DFT results

Formula	Symmetry	System	Method	Electronic density of states near the Fermi level (within about 0.2 eV) [states/eV per atom]	ΔE vs. the undeformed cell [meV atom⁻¹]	τ [GPa]
V2CO	P63/mmc	+1.2% shear deformation between [0001] and [1-100]	HSE06	0.333	0.375	1.124